Relaxed structures from a DFT study of Te on Ge's site at the perfect screw dislocation in Ge (Fd-3m)

They can include metastable forms and reference structures, such as a clean host or a free molecule. Learned potentials proposed many of the starting structures, and made any amorphous part.

The defect in the dipole's cell (Ge575Te, charge +2, net moment 0.2 μB), relaxed in r2SCAN:
576
Lattice="21.2816 -19.7002 2.0054 20.7081 19.7002 -2.014 0 0 16.0607" pbc="T T T"
Ge 30.17 10.253 -0.999
Ge 27.837 9.48 -0.774
Ge 13.864 6.902 -0.666
Ge 13.87 9.362 -0.735
Ge 25.521 6.194 -0.561
Ge 16.188 10.201 -0.588
Ge 23.174 10.285 -0.569
Ge 16.19 12.663 -0.553
Ge 25.486 13.593 -0.609
Ge 18.552 6.136 -0.493
Ge 20.865 6.981 -0.481
Ge 20.857 9.442 -0.527
Ge 23.168 12.748 -0.516
Ge 18.503 13.505 -0.475
Ge 18.583 3.678 -0.345
Ge 18.481 15.964 -0.335
Ge 20.785 16.822 -0.313
Ge 20.719 19.278 -0.052
Ge 14.185 -0.476 0.046
Ge 16.442 0.376 -0.036
Ge 34.06 0.413 -0.04
Ge 40.815 0.406 0.004
Ge 5.838 0.473 0.085
Ge 25.747 -3.66 0.408
Ge 14.111 -2.939 0.375
Ge 5.714 2.921 0.375
Ge 36.1 3.643 0.415
Ge 28.068 -2.816 0.565
Ge 29.975 0.667 0.567
Ge 33.768 2.829 0.572
Ge 8.046 3.671 0.629
Ge 11.832 -3.876 0.67
Ge 8.044 6.15 0.731
Ge 11.824 -6.295 0.751
Ge 30.462 -6.97 0.868
Ge 31.346 6.978 0.89
Ge 10.36 9.416 1.004
Ge 31.356 9.44 0.958
Ge 9.47 -6.985 1.087
Ge 10.359 6.949 1.087
Ge 32.781 -6.178 1.219
Ge 28.988 6.303 1.229
Ge 12.697 10.186 1.228
Ge 28.967 3.885 1.332
Ge 26.673 10.295 1.283
Ge 26.672 12.763 1.345
Ge 32.794 -3.694 1.351
Ge 7.064 -2.774 1.439
Ge 12.75 2.796 1.401
Ge 15.05 6.1 1.387
Ge 17.363 9.397 1.435
Ge 24.348 9.474 1.421
Ge 15.019 13.474 1.446
Ge 15.068 3.639 1.545
Ge 22.038 6.169 1.534
Ge 17.368 6.937 1.487
Ge 24.353 7.012 1.455
Ge 19.679 10.239 1.48
Ge 19.672 12.698 1.525
Ge 21.984 13.545 1.515
Ge 4.75 -3.639 1.562
Ge 35.128 -2.943 1.598
Ge 26.694 2.925 1.601
Ge 10.752 -0.568 1.675
Ge 19.756 2.857 1.697
Ge 22.061 3.708 1.674
Ge 21.954 16.002 1.663
Ge 26.621 0.458 1.929
Ge 17.535 -0.454 2.031
Ge 35.057 -0.504 1.984
Ge 24.364 -0.398 1.999
Ge 2.292 0.44 1.988
Ge 12.968 0.368 1.962
Ge 19.834 0.402 1.976
Ge 37.355 0.38 2.013
Ge 6.974 -0.34 2.115
Ge 20.043 -16.839 2.281
Ge 22.348 -15.983 2.3
Ge 22.233 -3.698 2.303
Ge 17.592 -2.912 2.278
Ge 24.537 -2.844 2.348
Ge 22.322 -13.524 2.438
Ge 19.954 -6.999 2.442
Ge 15.284 -3.755 2.384
Ge 37.27 2.829 2.374
Ge 4.544 3.74 2.389
Ge 17.665 -12.758 2.485
Ge 24.636 -12.684 2.513
Ge 17.65 -10.297 2.535
Ge 24.634 -10.223 2.547
Ge 19.968 -9.459 2.489
Ge 15.299 -6.212 2.527
Ge 22.269 -6.157 2.451
Ge 15.343 -13.59 2.581
Ge 26.953 -6.921 2.62
Ge 10.623 -2.892 2.616
Ge 12.984 -9.495 2.742
Ge 26.951 -9.38 2.685
Ge 12.986 -7.044 2.745
Ge 29.305 -3.652 2.694
Ge 32.54 3.669 2.709
Ge 29.292 -6.128 2.813
Ge 9.198 3.006 2.763
Ge 32.542 6.135 2.822
Ge 9.102 0.597 3.048
Ge 30.172 10.272 3.024
Ge 30.047 0.646 3.134
Ge 33.987 -7.06 3.227
Ge 8.297 -6.128 3.165
Ge 11.548 6.109 3.165
Ge 8.313 -3.653 3.284
Ge 30.182 3.064 3.271
Ge 11.55 3.639 3.313
Ge 27.83 7.045 3.294
Ge 13.871 9.38 3.282
Ge 27.836 9.5 3.275
Ge 31.61 -2.883 3.355
Ge 13.874 6.918 3.354
Ge 16.192 10.204 3.428
Ge 23.17 10.277 3.444
Ge 25.482 13.58 3.395
Ge 18.544 6.129 3.52
Ge 25.515 6.209 3.464
Ge 20.859 6.974 3.53
Ge 20.853 9.435 3.486
Ge 16.19 12.663 3.462
Ge 23.165 12.738 3.496
Ge 18.502 13.508 3.541
Ge 36.294 -3.769 3.602
Ge 3.546 -2.836 3.63
Ge 16.259 2.817 3.613
Ge 25.525 3.75 3.599
Ge 38.599 -2.916 3.698
Ge 23.223 2.897 3.708
Ge 18.571 3.668 3.666
Ge 18.482 15.968 3.684
Ge 20.784 16.824 3.707
Ge 27.913 -0.345 3.914
Ge 38.564 -0.459 3.964
Ge 3.381 -0.393 3.986
Ge 20.988 -0.422 4.017
Ge 16.305 0.369 3.987
Ge 23.263 0.442 3.987
Ge 40.856 0.403 4.003
Ge 20.711 19.277 3.997
Ge 13.986 -0.489 4.097
Ge 33.97 0.385 4.056
Ge 5.638 0.459 4.065
Ge 23.522 -16.807 4.281
Ge 18.873 -16.023 4.327
Ge 18.759 -3.731 4.303
Ge 21.063 -2.877 4.278
Ge 31.764 -0.575 4.343
Ge 18.787 -6.19 4.444
Ge 25.734 -3.644 4.422
Ge 14.11 -2.938 4.389
Ge 5.711 2.922 4.392
Ge 36.078 3.652 4.443
Ge 18.838 -13.563 4.471
Ge 25.807 -13.503 4.523
Ge 21.153 -12.719 4.457
Ge 21.142 -10.258 4.499
Ge 23.46 -9.418 4.539
Ge 16.473 -7.027 4.523
Ge 23.45 -6.955 4.485
Ge 28.05 -2.784 4.544
Ge 14.168 -12.779 4.638
Ge 16.48 -9.487 4.559
Ge 25.769 -6.112 4.581
Ge 11.777 -3.686 4.646
Ge 33.759 2.814 4.6
Ge 28.128 -12.689 4.695
Ge 14.164 -10.324 4.701
Ge 28.128 -10.232 4.708
Ge 7.99 3.857 4.685
Ge 11.78 -6.165 4.752
Ge 7.999 6.276 4.761
Ge 30.467 -6.994 4.884
Ge 31.35 6.968 4.9
Ge 30.458 -9.454 4.96
Ge 10.365 9.418 5.018
Ge 31.353 9.432 4.97
Ge 9.464 -6.962 5.114
Ge 10.354 6.959 5.095
Ge 32.821 -6.304 5.215
Ge 32.837 -3.881 5.285
Ge 29.023 6.199 5.256
Ge 12.7 10.182 5.262
Ge 26.653 10.324 5.305
Ge 7.074 -2.815 5.42
Ge 12.761 2.758 5.449
Ge 29.01 3.737 5.368
Ge 15.048 6.087 5.406
Ge 24.34 9.477 5.44
Ge 26.654 12.778 5.369
Ge 17.368 6.931 5.506
Ge 24.341 7.017 5.476
Ge 17.364 9.394 5.452
Ge 19.682 10.237 5.495
Ge 19.677 12.699 5.539
Ge 15.02 13.472 5.463
Ge 21.991 13.547 5.53
Ge 4.756 -3.66 5.564
Ge 35.113 -2.942 5.602
Ge 26.694 2.932 5.611
Ge 15.077 3.619 5.568
Ge 22.028 6.174 5.55
Ge 9.069 0.551 5.69
Ge 19.746 2.859 5.711
Ge 22.05 3.715 5.691
Ge 21.965 16.009 5.676
Ge 26.764 0.479 5.907
Ge 17.528 -0.457 6
Ge 35.189 -0.481 5.956
Ge 6.854 -0.387 5.98
Ge 24.465 -0.388 6.005
Ge 19.809 0.403 5.97
Ge 37.447 0.375 6.019
Ge 12.85 0.324 6.128
Ge 2.298 0.437 6.06
Ge 20.053 -16.844 6.295
Ge 22.357 -15.993 6.313
Ge 22.237 -3.69 6.321
Ge 17.583 -2.911 6.285
Ge 15.279 -3.759 6.403
Ge 24.544 -2.836 6.37
Ge 37.284 2.82 6.375
Ge 4.542 3.739 6.403
Ge 22.328 -13.533 6.453
Ge 17.662 -12.753 6.503
Ge 24.642 -12.693 6.528
Ge 19.969 -9.454 6.508
Ge 19.957 -6.994 6.462
Ge 15.299 -6.217 6.535
Ge 22.272 -6.151 6.468
Ge 15.343 -13.588 6.608
Ge 17.651 -10.292 6.553
Ge 24.631 -10.234 6.56
Ge 26.945 -6.957 6.625
Ge 9.199 2.874 6.631
Ge 12.978 -9.491 6.727
Ge 26.956 -9.422 6.692
Ge 12.977 -7.031 6.71
Ge 29.265 -3.678 6.665
Ge 32.506 3.648 6.724
Ge 29.27 -6.147 6.814
Ge 10.625 -3.02 6.779
Ge 32.524 6.122 6.84
Ge 31.718 -0.626 6.957
Ge 30.169 10.26 7.035
Ge 10.722 -0.611 7.064
Ge 8.276 -6.123 7.192
Ge 31.617 -3.043 7.201
Ge 11.527 6.105 7.174
Ge 33.994 -7.071 7.266
Ge 8.274 -3.654 7.334
Ge 11.51 3.633 7.297
Ge 27.822 7.052 7.267
Ge 13.872 9.357 7.299
Ge 27.832 9.498 7.266
Ge 30.182 2.916 7.356
Ge 13.865 6.899 7.368
Ge 16.189 10.199 7.443
Ge 25.486 13.593 7.426
Ge 18.552 6.137 7.54
Ge 25.515 6.204 7.473
Ge 20.856 9.442 7.506
Ge 23.173 10.286 7.465
Ge 16.19 12.661 7.476
Ge 23.167 12.749 7.517
Ge 36.292 -3.769 7.597
Ge 3.568 -2.841 7.638
Ge 16.278 2.824 7.642
Ge 25.525 3.747 7.616
Ge 20.865 6.981 7.553
Ge 18.504 13.503 7.556
Ge 38.593 -2.917 7.716
Ge 23.22 2.897 7.716
Ge 18.582 3.679 7.689
Ge 18.482 15.962 7.694
Ge 20.786 16.821 7.718
Ge 33.842 0.32 7.9
Ge 38.548 -0.464 8.004
Ge 3.524 -0.392 8.012
Ge 20.965 -0.42 8.013
Ge 27.807 -0.395 8.002
Ge 16.444 0.378 7.999
Ge 23.258 0.439 7.964
Ge 40.824 0.404 8.035
Ge 20.721 19.277 7.981
Ge 14.186 -0.474 8.08
Ge 5.84 0.472 8.117
Ge 30.009 0.584 8.206
Ge 23.518 -16.806 8.308
Ge 18.877 -16.021 8.337
Ge 18.752 -3.726 8.316
Ge 21.056 -2.876 8.291
Ge 25.735 -3.669 8.431
Ge 14.113 -2.938 8.407
Ge 5.715 2.921 8.407
Ge 36.071 3.624 8.438
Ge 18.842 -13.563 8.482
Ge 25.808 -13.503 8.548
Ge 21.155 -12.721 8.468
Ge 21.142 -10.262 8.512
Ge 16.464 -7.028 8.54
Ge 23.446 -6.964 8.499
Ge 18.779 -6.187 8.459
Ge 16.473 -9.488 8.576
Ge 23.459 -9.423 8.552
Ge 25.765 -6.131 8.589
Ge 28.049 -2.822 8.559
Ge 33.756 2.757 8.565
Ge 14.149 -12.77 8.654
Ge 14.146 -10.302 8.713
Ge 11.833 -3.873 8.701
Ge 8.046 3.67 8.661
Ge 28.121 -12.671 8.761
Ge 28.123 -10.22 8.752
Ge 11.825 -6.293 8.783
Ge 8.044 6.149 8.762
Ge 30.462 -6.992 8.887
Ge 31.349 6.976 8.917
Ge 30.46 -9.455 8.974
Ge 10.359 9.415 9.035
Ge 31.357 9.437 8.988
Ge 9.47 -6.98 9.119
Ge 10.359 6.948 9.119
Ge 32.794 -6.239 9.218
Ge 28.995 6.286 9.25
Ge 32.815 -3.788 9.267
Ge 28.987 3.867 9.33
Ge 12.696 10.184 9.264
Ge 26.673 10.296 9.325
Ge 12.749 2.798 9.434
Ge 15.049 6.104 9.424
Ge 26.672 12.764 9.383
Ge 7.064 -2.774 9.471
Ge 17.368 6.939 9.521
Ge 24.352 7.015 9.492
Ge 17.362 9.399 9.469
Ge 24.347 9.476 9.456
Ge 19.678 10.241 9.513
Ge 15.015 13.475 9.473
Ge 21.982 13.545 9.548
Ge 4.75 -3.639 9.596
Ge 35.112 -2.953 9.604
Ge 26.708 2.924 9.616
Ge 15.068 3.642 9.579
Ge 22.038 6.17 9.569
Ge 19.67 12.7 9.558
Ge 10.752 -0.567 9.707
Ge 19.758 2.857 9.732
Ge 22.063 3.709 9.712
Ge 21.952 16.003 9.695
Ge 35.012 -0.501 9.903
Ge 26.624 0.459 9.936
Ge 24.368 -0.396 10.022
Ge 2.293 0.439 10.022
Ge 12.968 0.37 9.995
Ge 19.835 0.402 10.019
Ge 37.324 0.371 10.011
Ge 17.535 -0.453 10.069
Ge 6.974 -0.339 10.148
Ge 20.043 -16.841 10.313
Ge 22.347 -15.985 10.332
Ge 22.233 -3.699 10.332
Ge 17.592 -2.912 10.311
Ge 15.284 -3.754 10.416
Ge 24.537 -2.843 10.372
Ge 37.256 2.819 10.391
Ge 4.545 3.741 10.42
Ge 22.32 -13.526 10.47
Ge 17.656 -12.766 10.514
Ge 24.634 -12.688 10.544
Ge 19.965 -9.462 10.519
Ge 19.953 -7.001 10.473
Ge 22.268 -6.158 10.481
Ge 15.335 -13.606 10.607
Ge 17.647 -10.303 10.565
Ge 24.63 -10.228 10.576
Ge 26.947 -6.935 10.642
Ge 15.299 -6.212 10.559
Ge 10.623 -2.891 10.648
Ge 26.946 -9.39 10.713
Ge 29.288 -3.683 10.676
Ge 32.546 3.647 10.693
Ge 12.985 -9.495 10.773
Ge 12.986 -7.044 10.776
Ge 29.283 -6.148 10.826
Ge 30.078 0.601 10.789
Ge 9.198 3.008 10.794
Ge 32.544 6.115 10.842
Ge 9.102 0.599 11.081
Ge 30.174 10.266 11.054
Ge 8.297 -6.127 11.198
Ge 31.628 -2.995 11.235
Ge 30.206 2.987 11.235
Ge 11.547 6.112 11.198
Ge 33.985 -7.063 11.254
Ge 8.313 -3.653 11.317
Ge 11.55 3.642 11.345
Ge 27.845 7.017 11.325
Ge 13.865 9.393 11.322
Ge 27.844 9.48 11.309
Ge 13.87 6.927 11.39
Ge 25.481 13.581 11.428
Ge 25.523 6.201 11.494
Ge 20.853 9.435 11.518
Ge 16.189 10.21 11.46
Ge 23.169 10.278 11.478
Ge 16.184 12.67 11.493
Ge 23.164 12.739 11.528
Ge 36.287 -3.765 11.611
Ge 16.26 2.816 11.646
Ge 25.543 3.742 11.622
Ge 18.544 6.129 11.552
Ge 20.859 6.975 11.563
Ge 18.497 13.512 11.573
Ge 38.593 -2.916 11.723
Ge 3.546 -2.836 11.663
Ge 23.238 2.893 11.739
Ge 18.571 3.668 11.699
Ge 18.474 15.973 11.713
Ge 20.778 16.826 11.738
Ge 31.777 -0.669 11.888
Ge 27.998 -0.338 11.863
Ge 38.54 -0.457 11.969
Ge 3.381 -0.392 12.019
Ge 16.303 0.369 12.021
Ge 23.293 0.438 12.026
Ge 33.962 0.372 12.021
Ge 40.84 0.403 12.027
Ge 20.699 19.28 12.023
Ge 13.984 -0.49 12.13
Ge 21.008 -0.421 12.054
Ge 5.637 0.46 12.098
Ge 23.523 -16.807 12.312
Ge 18.763 -3.731 12.335
Ge 21.069 -2.877 12.31
Ge 18.862 -16.028 12.354
Ge 25.748 -3.64 12.44
Ge 14.109 -2.939 12.421
Ge 5.712 2.923 12.423
Ge 18.833 -13.567 12.5
Ge 21.15 -12.721 12.487
Ge 21.141 -10.258 12.529
Ge 23.454 -6.953 12.514
Ge 18.789 -6.19 12.475
Ge 28.068 -2.773 12.532
Ge 36.063 3.638 12.466
Ge 25.808 -13.501 12.553
Ge 16.479 -9.489 12.589
Ge 23.46 -9.417 12.569
Ge 16.474 -7.029 12.553
Ge 25.775 -6.109 12.605
Ge 33.737 2.797 12.607
Ge 14.165 -12.786 12.663
Ge 28.129 -12.686 12.726
Ge 14.164 -10.33 12.73
Ge 28.128 -10.229 12.737
Ge 11.776 -3.688 12.678
Ge 7.991 3.86 12.716
Ge 11.78 -6.167 12.783
Ge 8 6.28 12.793
Ge 30.463 -6.985 12.908
Ge 31.357 6.95 12.921
Ge 30.458 -9.447 12.99
Ge 31.355 9.418 12.998
Ge 9.465 -6.967 13.145
Ge 10.354 6.967 13.127
Ge 10.363 9.429 13.05
Ge 32.815 -6.284 13.242
Ge 32.833 -3.847 13.264
Ge 29.047 6.138 13.278
Ge 12.69 10.212 13.301
Ge 26.657 10.316 13.332
Ge 29.052 3.647 13.382
Ge 15.048 6.087 13.436
Ge 26.656 12.772 13.398
Ge 7.073 -2.815 13.452
Ge 12.76 2.758 13.479
Ge 17.366 6.933 13.536
Ge 24.346 7.01 13.505
Ge 17.362 9.396 13.481
Ge 24.343 9.472 13.47
Ge 19.68 10.239 13.525
Ge 15.016 13.48 13.498
Ge 4.755 -3.659 13.596
Ge 35.116 -2.948 13.627
Ge 26.715 2.919 13.636
Ge 15.075 3.62 13.598
Ge 22.032 6.171 13.58
Ge 19.675 12.701 13.568
Ge 21.989 13.549 13.56
Ge 9.068 0.551 13.721
Ge 19.752 2.857 13.741
Ge 22.058 3.711 13.718
Ge 21.962 16.01 13.705
Ge 35.177 -0.485 13.943
Ge 26.866 0.471 13.913
Ge 17.534 -0.458 14.03
Ge 6.854 -0.387 14.011
Ge 24.535 -0.389 14.033
Ge 19.817 0.401 14.001
Ge 37.441 0.379 14.04
Ge 2.29 0.438 14.088
Ge 12.847 0.323 14.158
Ge 20.048 -16.843 14.32
Ge 22.354 -15.992 14.342
Ge 17.585 -2.913 14.316
Ge 15.28 -3.761 14.434
Ge 22.251 -3.688 14.35
Ge 24.566 -2.836 14.397
Ge 37.281 2.824 14.398
Ge 4.542 3.742 14.432
Ge 22.328 -13.531 14.482
Ge 17.656 -12.758 14.532
Ge 19.968 -9.455 14.538
Ge 19.96 -6.993 14.492
Ge 22.277 -6.149 14.499
Ge 15.335 -13.598 14.634
Ge 24.643 -12.69 14.558
Ge 17.649 -10.296 14.582
Ge 24.634 -10.229 14.591
Ge 15.299 -6.219 14.565
Ge 26.96 -9.415 14.722
Ge 12.976 -7.036 14.74
Ge 26.947 -6.947 14.655
Ge 29.229 -3.658 14.688
Ge 9.199 2.875 14.661
Ge 12.978 -9.497 14.756
Ge 29.276 -6.137 14.845
Ge 10.624 -3.021 14.809
Ge 32.51 3.637 14.758
Ge 32.522 6.118 14.873
Te 31.709 -0.485 15.039
Ge 10.72 -0.612 15.094
Ge 8.276 -6.125 15.221
Ge 31.609 -3.14 15.249
Ge 11.527 6.107 15.203
Ge 33.976 -7.027 15.314
Ge 11.509 3.634 15.327
Ge 27.834 7.026 15.281
Ge 8.274 -3.656 15.364
Ge 30.196 2.908 15.456
Ge 36.285 -3.762 15.635
Ge 25.536 3.735 15.641
Ge 38.589 -2.912 15.749
Ge 3.566 -2.838 15.667
Ge 16.279 2.822 15.669
Ge 23.228 2.892 15.743
Ge 38.534 -0.459 16.037
Ge 3.521 -0.39 16.04
Ge 20.984 -0.422 16.036
Ge 23.288 0.434 15.982
Ge 27.851 -0.389 16.078
Ge 23.517 -16.804 16.337
Ge 18.756 -3.726 16.344
Ge 21.063 -2.876 16.319
Ge 18.878 -16.02 16.365
Ge 18.842 -13.561 16.511
Ge 21.156 -12.719 16.497
Ge 21.145 -10.259 16.542
Ge 23.452 -6.958 16.531
Ge 18.781 -6.187 16.488
Ge 25.81 -13.499 16.578
Ge 16.473 -9.49 16.606
Ge 23.462 -9.419 16.583
Ge 16.465 -7.029 16.569
Ge 25.773 -6.123 16.624
Ge 14.15 -12.775 16.684
Ge 14.145 -10.305 16.743
Ge 28.123 -12.664 16.792
Ge 28.125 -10.21 16.784
Ge 30.463 -9.439 17.008
